## GeSb2S4 in I-4m2, #119
DFT-PBEsol results
volume: 22.4 Å³ per atom

## MoNi9Sb2 in P4/mmm
DFT-PBEsol results
energy of formation: -0.12 eV per atom